| crystal | space group | case | theory | remark | result | lab value |
|---|---|---|---|---|---|---|
| Pt2S3Se3Sn | P3m1 | biaxially strained by -1.6% in the (0001) plane | HSE06+D3 | - | lattice constant a 3.586 Å; lattice constant c 17.11 Å; crystal density 7.338 g/cm³; ⟨dNN⟩ 2.480 Å; d_min(Sn–first shell) 2.638 Å; d_max from Sn to its first coordination shell 2.642 Å | - |
| Ag4Cd2GeS8Si | Pm | biaxially strained by -2% in the (001) plane | DFT-PBEsol | - | average volume per atom 21.5 Å³/atom | - |
| Co6IrRh3Ru4 | Pm | - | DFT-PBEsol | - | average volume per atom 12.4 Å³/atom | - |
| ClFYb | P4/nmm | under an applied pressure of 3 GPa | Hartree-Fock | 4f levels left out | 50th-percentile optical transition energy 20.50 eV | - |
| Cu4Hg2SnGeTe8 | Amm2 | - | DFT-PBEsol | - | crystal density 6.729 g/cm³; ⟨dNN⟩ 2.603 Å; lattice constant a 8.742 Å; lattice parameter b 8.727 Å; lattice constant c 12.08 Å; average Te-site bond length (4 nearest neighbors) 2.661 Å | - |
| rutile titania | - | - | DFT-r2SCAN | - | calculated VBM–CBM gap 2.21 eV | band gap = 3.1 eV (rutile) |
| Ga8HfMn3 | P3m1 | under an applied pressure of 1.5 GPa | WC | - | net magnetization 0.84 μB per atom | - |
| BiCsO5Sr2 | Immm | - | GW (G0W0@r2SCAN) | - | calculated VBM–CBM gap 3.19 eV | - |
| PdY8 | P-62m | biaxially strained by -0.8% in the (0001) plane | DFT-r2SCAN | - | out-of-plane strain normal to (0001) 0.634 % | - |
| Pb4SrTe5 | R-3m | biaxially strained by +1.6% in the (0001) plane | DFT-r2SCAN | - | lattice constant a 4.724 Å; lattice constant c 56.09 Å; crystal density 7.143 g/cm³; ⟨dNN⟩ 3.301 Å; d_min(Sr–first shell) 3.351 Å; d_max from Sr to its first coordination shell 3.351 Å | - |
| CoLi2Mn | P4/mmm | - | DFT-HSE06 | doubtful | average volume per atom 15.1 Å³/atom | - |
| Au2Ag6P | Immm | - | r2SCAN+SOC | doubtful: it includes the strain energy of another functional's geometry | heat of formation 0.05 eV/atom | - |